Simulation summary

Calculations on the band of the Hf-N stretch of N bonded to two C and Hf (mixed with the skeletal bend at N bonded to two C and Hf; the lower in wavenumber of 2 such; one mode per cell) at the reacting site before the step O-Hf(C5H5)(NMe2)2* → O-HfH(C5H5)(NMe2)* + MeN=CH2 (earlier: HfCp(NMe2)3 binds at O-H and loses NMe2 as HNMe2) on α-cristobalite SiO2(101) with 4.9 single silanols per nm² (1.6 nm² cell) with PBEsol (remark: such values missed their lab check in r2SCAN+rVV10) yield a harmonic frequency ω of 462 1/cm.